{"compound": "Pt3Al", "space_group": "I4/mcm", "system": "Mn substituting for Al, 1 in 8", "method": "r²SCAN", "remark": "doubtful: the cell's symmetry or starting geometry may have kept it from a lower structure", "mean density of states in a window of roughly ±0.4 eV centred on EF [states/eV per atom]": 0.598, "near-EF spin polarization [%]": 5.37}
{"compound": "BaEu2NiO5", "space_group": "Immm", "system": "La substituting for Ba, 1 in 4", "method": "GGA-PBEsol", "mean density of states in a window of roughly ±0.4 eV centred on EF [states/eV per atom]": 1.587, "near-EF spin polarization [%]": 91.08, "maximum spin magnetic moment on a single atom [μB]": 6.258}
{"compound": "Hf4Co7Ge6", "space_group": "Im-3m, No. 229", "system": "substitutional Nb impurity at the Co site (NbCo) (6-fold site), substitution level 1/14", "method": "r²SCAN", "mean density of states in a window of roughly ±0.4 eV centred on EF [states/eV per atom]": 0.478}
{"compound": "HfTa3C2", "space_group": "P63/mmc, No. 194", "system": "neutral Ta vacancy (VTa) (6-fold site), 48-atom supercell", "method": "GGA-PBEsol", "mean density of states in a window of roughly ±0.4 eV centred on EF [states/eV per atom]": 0.626}